Task: estimate the HSE06-D3(BJ)//r2SCAN+rVV10 result for the reaction O-SiMe3* + TiCl4 → O-TiCl3* + SiMe3Cl (inhibitor's displacement; following O-H* + SiMe3(NMe2) → O-SiMe3* + HNMe2; the grafted Si is bonded to one O of the surface) on hydroxyl-covered α-Al2O3(0001) surface bearing 15.3 bridging OH groups nm⁻² (periodic surface cell, 1.37 nm²) (remark: not checked against measurements; other bonds change too).
Answer: forward reaction barrier from the adsorbed state 1.17 eV, ΔE‡ measured from the infinitely separated reactants 0.40 eV, reverse activation barrier measured from the adsorbed final state 0.86 eV and max(E_j − E_i) over all states i and later states j of the reaction path, including the desorbed state 1.17 eV

Q: What does transition-state theory on ωB97M-V//r2SCAN+rVV10 give for the reaction [C4H10N]* + HfCl4 → Cl* + [C4H10N]HfCl3 at a full inhibitor layer of butylamine (bound by BuNH2 + OH* → C4H10N* + H2O; 4.2 per nm²), less one molecule per cell, on a-HfO2 with a surface OH coverage of 6.7 per nm² (surface cell area 1.19 nm², p = 10 Pa) (remark: not checked against measurements; from a constrained structure, not a true saddle; in the adsorbed product the ligand only bridges to the surface; one patch of a glass that a learned potential made; the constraint may raise the top; the products lie above the transition state; with estimated vibrations)?
A: The common logarithm of the net per-site reaction rate in s⁻¹ at 150 °C, competition from other reactions ignored is -4.6, the common logarithm of the net per-site reaction rate in s⁻¹ at 250 °C, competition from other reactions ignored is -0.1 and the common logarithm of the net per-site reaction rate in s⁻¹ at 350 °C, competition from other reactions ignored is 2.9.

Q: What does HSE06 on r2SCAN+rVV10 geometries give for wurtzite-type GaN with indium substituted on 8.33% of the cation sites (fully relaxed, one Ga44In4N48 SQS, uniform switching through the layered hexagonal (P6_3/mmc) structure) (remark: not checked against measurements)?
A: The activation barrier for ferroelectric switching is 474.3 meV per formula unit.

Q: What does r2SCAN + one-dimensional multiphonon theory with HSE06 coupling give for the Mg_{Zn}-V_{O} complex in InGaZnO4 (P2/m, no. 10) (no cation disorder, O site with first shell of 3 In + 1 Zn at mean distance 2.12 Å, net spin moment 0 μB in charge state +2 and 1 μB in charge state +1) (remark: one charge is never the lowest (negative U); the pair isn't bound at some charges; from an extrapolated curve; near or past the s-wave limit, so it only shows fast capture; such values missed their lab check badly, and real capture can be far faster)?
A: The electron trapping cross-section at 300 K, direct multiphonon mechanism, trap charge +2 before capture is 7.9e-14 cm².

Task: estimate the PBEsol result for polar orthorhombic Hf0.75Zr0.25O2 (space group Pca2₁) (0 GPa, Hf24Zr8O64 quasirandom supercell, single configuration, single domain, 1-axis on the long axis, 3-axis on the polarization vector as defined from cubic fluorite) (remark: not checked against measurements).
Answer: e33 -1.39 C/m², e31 -1.53 C/m², e32 -1.49 C/m², e15 -0.23 C/m² and e24 0.71 C/m²

Q: What does HSE06 give for wurtzite-type ZnO with cadmium substituted on 8.33% of the cation sites (zero pressure, one Zn44Cd4O48 SQS) (remark: not checked against measurements)?
A: The static relative permittivity ε_r normal to c at constant strain is 8.30 and the ε_zz (static, z ∥ c) at constant strain is 9.27.

Task: estimate the PBE0-D3(BJ)//ωB97X-D3(BJ) result for the Al(CH3)2Cl···OH pre-reaction complex for gas-phase abstraction leading to Al(CH2)(CH3)Cl + H2O (multiplicity = 2) (remark: not checked against measurements).
Answer: ΔH(298 K) relative to separated reactants -217.6 kJ mol⁻¹

Task: estimate the r2SCAN on r2SCAN+rVV10 geometries result for a surface O atom (bonded to Si, and to Si of the adsorbate; 0.3 Å below the adsorbate-free surface's top heavy atom) beside the adsorbed product of the step O-H* + SiMe3Cl → O-SiMe3* + HCl on α-cristobalite SiO2(101) with 4.9 single silanols per nm² (coverage 0.61 per nm²) (remark: the product may have lower forms).
Answer: net Bader charge of the oxygen atom in the ground state -1.64 e and Bader charge of O with the core hole (hole charge included) -0.92 e

Q: What does LDA give for GaN in the NaCl (B1) structure containing 16.7% scandium on the metal sites (zero pressure, one Ga40Sc8N48 SQS) (remark: the same calculation in HSE06 missed its lab check)?
A: The computed electronic band gap (counting any defect levels) is 1.28 eV.

Q: What does HSE06 give for Sr5Al9 (R-3m) (r2SCAN structure)?
A: The (ρ₀λ)_a, constant mean free path is 19.6 ×10⁻¹⁶ Ω m², the ρ₀λ product along c (constant mean free path approximation) is 99.8 ×10⁻¹⁶ Ω m² and the ρ×λ figure of merit (constant mean free path, from the isotropic average of the conductivity tensor) is 26.7 ×10⁻¹⁶ Ω m².

Task: estimate the r²SCAN result for Cu on a Ni site at the Σ7 (321)[-111] symmetric tilt grain boundary of CsCl-structured NiAl (solute concentration at the boundary of 1 atom/0.92 nm²) (remark: not checked against measurements).
Answer: solute segregation energy to the energetically preferred site from a substitutional site in bulk NiAl (negative if bound) -0.29 eV

Q: What does LDA on r2SCAN+rVV10 geometries give for a free-standing Hf0.5Zr0.5O2 slab (parent phase: polar orthorhombic Pca21, orientation: (001), cation layers: 6) (polar axis c, Hf and Zr in alternate planes, 1×2 cell, with 2 × (OH⁻ added on the positive face and H⁺ added on the negative face), doped with 2 Gd for Hf and 1 O vacancy per 53 Å² cell, dopants in the middle layers) (remark: not checked against measurements; the doped film is only metastable; sensitive to the arrangement of H; its sign can depend on which middle layer the dopants took)?
A: The vacuum-level step change ΔΔE_vac (doped minus undoped, positive minus negative side of the polarisation) is 0.20 eV.

Q: What does ωB97X-D3(BJ) give for the post-reaction complex of the ligand exchange Rh(CH2CHCH2)3 + AlI3 → Rh(CH2CHCH2)2I + Al(CH2CHCH2)I2 in the gas phase (spin singlet)?
A: The Al–C distance (bond formed in the reaction) is 1.95 Å and the Al-C Mayer bond order (bond formed by the reaction) is 1.17.

Q: What does ωB97X-D3(BJ) give for gaseous Al(iPr)Cl⁺ (singlet, cation of: chloro(isopropyl)aluminium)?
A: The Hirshfeld charge on Al is 0.89 e, the q_Hirshfeld(iPr) is 0.15 e and the Hirshfeld charge on Cl is -0.04 e.

Q: What does r2SCAN+rVV10 give for hexagonal wurtzite Al0.83Sc0.17N with compensating cation and N vacancies at sublattice site fractions of 4.17% and 4.17% respectively (stress-free, Al38Sc8N46 SQS supercell, one configuration, monodomain)?
A: The stiffness matrix element C11 is 302 GPa, the stiffness matrix element C12 is 133 GPa, the stiffness matrix element C13 is 109 GPa, the stiffness matrix element C33 is 213 GPa and the stiffness matrix element C44 is 97 GPa.

Task: estimate the r²SCAN result for polar Pca2₁ ZrO2 with cation-site fractions of 6.25% Al and 6.25% Ta ((001)-oriented film at 0% biaxial strain, single Zr28Al2Ta2O64 special quasirandom structure) (remark: not checked against measurements).
Answer: a-axis lattice constant 5.295 Å, lattice constant b 5.030 Å and cell parameter c 5.071 Å

Q: What does ωB97X-D3(BJ) give for gaseous GaF3(NHMe2)⁻ (doublet, in loosely held pieces, anion of: (dimethylamine)trifluorogallium)?
A: The ZPVE is 2.703 eV.

Task: estimate the rev-vdW-DF2 result for the reaction Co(acac)* → Co(CH3C(O)CHC(CH2)O)* + H* on Co/Si-terminated CoSi(100) (acac: acetylacetonate) (remark: this method puts whole depositions too far uphill).
Answer: ΔE_rxn (species adsorbed separately) 0.19 eV

Q: What does ωB97M-V//ωB97X-D3(BJ) give for gaseous ScI2 (name: scandium diiodide) (remark: not checked against measurements; spin-contaminated)?
A: The adiabatic electron affinity is 1.70 eV.

Task: estimate the binary-encounter-Bethe (BEB) theory on Hartree-Fock orbitals with an ωB97M-V threshold result for gaseous AuCl (name: gold monochloride) (remark: not checked against measurements; its ionization threshold is unsure; Hartree-Fock's electronic state may differ from DFT's).
Answer: total electron-impact ionization cross section Q_ion(100 eV) 9.25 Å², total electron-impact ionization cross section Q_ion(200 eV) 7.43 Å², total electron-impact ionization cross section Q_ion(500 eV) 4.43 Å² and total electron-impact ionization cross section Q_ion(1000 eV) 2.70 Å²

Task: estimate the LC-ωPBE-D3(BJ)/SMD//B3LYP-D4 result for Si–N bond cleavage by aqueous OH⁻ in the silicon nitride cluster model Si(NH2)3-NHSi(NH2)3 (3 extra explicit H2O, [etchant] = 1 M, associative pathway) (remark: this method missed its lab check; the change with temperature is unreliable; ωB97M-V's Si-N barriers are far below those from measured etch rates).
Answer: log10 of the Eyring rate constant per bond (s⁻¹) at 80 °C and 1 M etchant -0.5

Q: What does HSE06-D3//r2SCAN+rVV10 give for trisilylamine adsorbed on hydroxylated monoclinic ZrO2(-111), with 4.5 bridging OH per nm² (not dissociated, surface concentration 0.75E14 cm-2) (remark: not checked against measurements)?
A: The adsorption energy (negative if bound) is -1.93 eV.

Task: estimate the PBE0-D3(BJ) result for the gas-phase reaction Ti(NHEt)(NMe2)3 → Ti(NH2)(NMe2)3 + C2H4.
Answer: imaginary frequency of the transition state (absolute value) 1053 1/cm, length of the C-H bond being cleaved at the first-order saddle point 1.704 Å, length of the N-C bond being cleaved at the first-order saddle point 1.541 Å and length of the incipient N-H bond at the first-order saddle point 1.153 Å

Task: estimate the r²SCAN result for an O atom (bonded to 2 In and 1 Ga; 2.89 Å from the defect) at an O vacancy (charge 0; the missing O was bonded to 1 In, 1 Ga and 1 Zn; nearest metals Ga at 1.6 Å, Zn at 1.8 Å, In at 2.0 Å, Zn at 3.4 Å and Ga at 3.5 Å) in a-In–Ga–Zn–O with cation ratio In:Ga:Zn = 1:2:1 (remark: not checked against measurements; a learned potential made the glass; with the core hole its sign may differ).
Answer: initial-state oxygen 1s core-electron binding energy minus its mean value in the film without defects -0.08 eV and initial-state oxygen 1s core-electron binding energy minus that of the same atom without the defect 0.00 eV

Q: What does HSE06 give for Ti_Hf point defect close to the interface of amorphous HfO2 on amorphous SiO2 (7-coordinated site (all O) in amorphous HfO2, 0.4 Å away from interface 2) (remark: one site in one model; the glass itself may hold the carrier; includes a wider rearrangement of the stack; not converged with the cell's size; this method missed its lab check; includes rebonding)?
A: The total mass-weighted displacement, -1/-3 is 23.9 amu^½ Å.

Q: What does rev-vdW-DF2 give for the band of the bend of SiH bonded to Ru and three Si (the lower in wavenumber of 2 such; one mode per cell) at the reacting site after the step Si-H* + RuCp2 → Si-Ru(C5H5)* + CpH on 2×1-reconstructed (100) face of silicon with one hydrogen atom chemisorbed on every dimer atom (supercell cross-section 1.2 nm²) (remark: the product may have lower forms)?
A: The harmonic frequency is 587 1/cm.

Task: estimate the TASK result for alpha-Ti (P63/mmc) (remark: not checked against measurements; the lattice has imaginary phonons at 295 K in one or more functionals).
Answer: (ρ₀λ)_a, constant mean free path 12.9 ×10⁻¹⁶ Ω m², ρ₀λ product along c (constant mean free path approximation) 11.2 ×10⁻¹⁶ Ω m² and direction-averaged ρ₀λ product (constant mean free path approximation) 12.3 ×10⁻¹⁶ Ω m²

Task: estimate the ωB97M-V//ωB97X-D3(BJ) result for the gas-phase dissociation BEt3⁺ → BEt2⁺ + C2H5 (remark: not checked against measurements).
Answer: energy of dissociation at 0 K 0.95 eV

Task: estimate the r²SCAN result for a suspended (11-20)-oriented film, 1.17 nm in thickness, of WC (P-6m2, no. 187) (8 monolayers) (remark: this method missed its lab check on elements' work functions; magnetic here, unlike the bulk, perhaps spuriously).
Answer: work function 4.81 eV

Task: estimate the CCSD(T)//PBE0-D3(BJ) result for the gas-phase reaction Al(CH3CH(CH2)CH3)2(Me-amd) → Al(CH3CH(CH2)CH3)(Me-amd)(CH3) + CH3CHCH2 (Me-amd: N,N'-dimethylacetamidinate) (remark: the same calculation in ωB97M-V missed its lab check).
Answer: ΔH_rxn at 298 K 78.2 kJ mol⁻¹

Task: estimate the rev-vdW-DF2 with spin-orbit coupling result for a 4-layer stack of InSe in AbbA BccB AbbA BccB stacking (stacking notation starts at the bottom, capitals mark anions) (remark: not checked against measurements).
Answer: energy of the top of the valence band measured from the vacuum level on the upper side, at 0.15 of the distance from Γ to K -5.607 eV, contribution of layer 1 from the bottom to the valence band maximum 15 %, contribution of layer 2 from the bottom to the valence band maximum 34 %, contribution of layer 3 from the bottom to the valence band maximum 35 %, contribution of layer 4 from the bottom to the valence band maximum 16 % and conduction band minimum at Γ relative to the top vacuum level -5.027 eV

Task: estimate the rev-vdW-DF2 result for cyclo[CH2CH2CH2CH2CH2]/TiSi(210) (Si termination, b < c < a) (remark: this method missed its lab check on binding energies).
Answer: adsorption Gibbs free energy ΔG_ads(T, p) at T = 200 °C and p = 10 Pa, harmonic approximation 0.61 eV, adsorption Gibbs free energy ΔG_ads(T, p) at T = 300 °C and p = 10 Pa, harmonic approximation 0.85 eV and adsorption Gibbs free energy ΔG_ads(T, p) at T = 400 °C and p = 10 Pa, harmonic approximation 1.08 eV